First-principles data

When EuAg5In (Pnma) is calculated with r2SCAN meta-GGA, the worst-axis resistivity scaling figure of merit ρ0 × λ is 30.7 ×10⁻¹⁶ Ω m². When Y3Zn11 (Immm) is calculated with r2SCAN meta-GGA, the worst-axis resistivity scaling figure of merit ρ0 × λ is 22.0 ×10⁻¹⁶ Ω m².